First-principles data

MgBaO₂ in Pnma by GGA-PBEsol -> hole mass (harmonic mean over directions) 1.355 m_e, shear modulus (Hill average) 41.20 GPa, Young's modulus (Hill average) 107.8 GPa, Poisson's ratio (Hill average) 0.308, longitudinal speed of sound in a polycrystal 5.345 km/s
Zn₂SnCs₂Te₄ in C2/m by r2SCAN+SOC -> hole mass (harmonic mean over directions) 0.822 m_e
Ga₂SiO₅ in Cmcm by BEEF-vdW -> hole mass (harmonic mean over directions) 1.577 m_e
AgNCO in P2₁/m by r2SCAN+D3(BJ) (remark: doubtful) -> hole mass (harmonic mean over directions) 1.581 m_e
Cd₄Zn₂S₅Se in P1 by GGA-PBEsol -> hole mass (harmonic mean over directions) 0.294 m_e, shear modulus (Hill average) 21.41 GPa, Young's modulus (Hill average) 57.82 GPa, highest zone-centre vibration of the computed cell 304.8 cm⁻¹, energy of mixing from Zn6S5Se and Cd6S5Se in the C222 structure 6.588 meV/atom, Poisson's ratio (Hill average) 0.350
TiZrLi₄O₆ in C2 by DFT-LDA (remark: doubtful) -> hole mass (harmonic mean over directions) 1.362 m_e
GaAl₃InBP₆ in Cm by r²SCAN -> hole mass (harmonic mean over directions) 0.314 m_e, energy of mixing from InGa4BP6 and InAl4BP6 in the Cm structure 0.867 meV/atom
PdTeO₃ in P2₁/m, two-dimensional (2D) nanosheet, 2-layer stack by r2SCAN+rVV10 -> hole mass (harmonic mean over directions) 1.480 m_e
Cs4RhO4 in I4/m by r²SCAN (remark: not the ground state) -> hole mass (harmonic mean over directions) 4.237 m_e, largest spin moment on one atom 1.479 μB
SnPb₄Se₂Te₃ in Imm2 by DFT-LDA (remark: doubtful: the gap is so narrow that the bands may be inverted) -> hole mass (harmonic mean over directions) 0.084 m_e
Ti₃Mn₂O₈ in C2/m by SOGGA (remark: not the ground state) -> hole mass (harmonic mean over directions) 2.416 m_e, largest spin moment on one atom 4.399 μB
Bi₃Ag₄SbO₄S₄ in I4mm by r2SCAN+D3(BJ) -> hole mass (harmonic mean over directions) 0.507 m_e
WAlLaO₆ in P312 by r²SCAN (remark: doubtful) -> hole mass (harmonic mean over directions) 1.595 m_e
LuLiTe₂ in R3̄m by GGA-PBEsol -> hole mass (harmonic mean over directions) 0.329 m_e, shear modulus (Hill average) 23.98 GPa, Young's modulus (Hill average) 59.20 GPa, elastic constant C11 78.75 GPa, elastic constant C12 20.34 GPa
InSbTe₃ in Pnma by r2SCAN+rVV10+SOC -> hole mass (harmonic mean over directions) 0.468 m_e
Pb3S2Se in C2/c by GAM (remark: doubtful) -> hole mass (harmonic mean over directions) 0.160 m_e
Bi₂STeI₂ in Pm, two-dimensional (2D) nanosheet, 2-layer stack by rVV10 -> hole mass (harmonic mean over directions) 1.002 m_e
ZrHfS₆ in Pm by rev-vdW-DF2 -> hole mass (harmonic mean over directions) 0.673 m_e, shear modulus (Hill average) 25.81 GPa, Young's modulus (Hill average) 64.48 GPa, energy of mixing from HfS3 and ZrS3 in the P21/m structure 0.438 meV/atom, Poisson's ratio (Hill average) 0.249
Al₂In₂ScN₅ in Cm by GGA-PBEsol (remark: doubtful) -> hole mass (harmonic mean over directions) 1.445 m_e
HfBaS₃ in R3̄c by GGA-PBEsol -> hole mass (harmonic mean over directions) 0.294 m_e
Co₂Sr₆C₆P₅N in Pm by r²SCAN (remark: doubtful) -> hole mass (harmonic mean over directions) 1.081 m_e
AlCs₂HF₄ in P4/mmm by MGGAC (remark: doubtful) -> hole mass (harmonic mean over directions) 4.406 m_e
CrMg₂SrN₄ in Pmn2₁ by MS-PBEl -> hole mass (harmonic mean over directions) 1.770 m_e
Sc₂Se₃ in R3̄m by DFT-LDA -> hole mass (harmonic mean over directions) 0.690 m_e